| crystal | symmetry | case | functional | remark | result |
|---|---|---|---|---|---|
| TaPt | P4/mmm | (101)-oriented surface, 9.2 Å thick film | HSE12s | doubtful: it includes the strain energy of another functional's geometry | surface energy σ 2.5 J m-2 |
| ScIn2Hf4N7 | C2/m | neutral Hf vacancy (site 1 of 2), 28-atom cell | GAM | - | electronic density of states near the Fermi level (within about 0.4 eV) 0.176 states/eV per atom |
| PtAlO4 | I41md | neutral missing Al atom, supercell of 24 atoms | r²SCAN+SOC | - | electronic density of states near the Fermi level (within about 0.4 eV) 0.544 states/eV per atom |
| PdAl2 | Fm-3m | Sc at the Al position, 1 out of 16 | r²SCAN+D3(BJ)-ATM | - | electronic density of states near the Fermi level (within about 0.4 eV) 0.391 states/eV per atom |
| Na3N | Pm-3m | neutral missing Na atom, 32-atom simulation cell, N-rich chemical potentials | r2SCAN | - | ΔEf 2.2 eV |
| Pd3Zn2Al2 | R-3m | (10-11)-oriented surface, 10.8 Å thick film | PBEsol | - | surface energy σ 1.7 J m-2 |
| InSiTe3 | P-31m | Lu substituting for In, 1 in 6 | HSE06+D3(BJ) | - | calculated widest band gap in the vicinity of the Fermi level 0.874 eV; calculated HOMO-LUMO energy gap ΔEHL 0.874 eV |
| MgHf2Ni2 | P4/mbm | - | rMS-RPBEl | - | electronic density of states near the Fermi level (within about 0.2 eV) 0.679 states/eV per atom |